With r2SCAN, we obtain for Pb₄Ti₆Zr in R3̄m a ρλ product along the least favorable axis of 73.5 ×10⁻¹⁶ Ω m². Calculations on FeCaSrO₄ in I4mm with r2SCAN+U yield a ρλ product along the least favorable axis of 380 ×10⁻¹⁶ Ω m² and a transport spin polarization of 100 %.